Simulation summary

According to r2SCAN+rVV10, the band of the O-H stretch of OH bonded to Si (one mode per cell) at the reacting site after the step O-H* + O-Hf(NEtMe)3* → (O)2Hf(NEtMe)2* + HNEtMe (earlier: Hf(NEtMe)4 binds at O-H and loses NEtMe as HNEtMe) on amorphous SiO2 with 4.1 OH per nm² (1.5 nm² cell) (remark: one small patch, and a learned potential made the glass; the product may have lower forms) has an average length of the stretching bonds of 0.965 Å and a Cartesian interatomic force constant along the bond of 48.3 eV/Å². According to DFT-PBEsol, the band of the symmetric Si-O stretch of O bonded to C and Si (mixed with the Si-C stretch of CH2 bonded to C and Si; one mode per cell) at the reacting site after the step Si-H* + Si(nPr)(OMe)3 → Si-Si(nPr)(OMe)2* + MeOH on hydrogen-terminated silicon (100)-(2×1) with one hydrogen atom at each end of every dimer (1.2 nm² per periodic cell) (remark: the product may have lower forms) has an average length of the stretching bonds of 1.656 Å. According to rev-vdW-DF2, the band of the symmetric Hf-O stretch of O bonded to C and Hf (one mode per cell) at the reacting site after the step N-H* + Hf(OMe)4 → N-Hf(OMe)3* + MeOH on β-Si3N4(0001) with 6.0 NH2/nm² and 6.0 NH/nm² (1.5 nm² per periodic cell) (remark: the product may have lower forms) has an average length of the stretching bonds of 2.020 Å. At the DFT-PBEsol level, the band of the Mo-Cl stretch of Cl bonded to Mo (one mode per cell) at the reacting site after the step MoO2Cl2 → MoO2Cl* + Cl* on clean monoclinic HfO2(-111) surface (1.3 nm² per periodic cell) (remark: the product may have lower forms) shows an average length of the stretching bonds of 2.246 Å.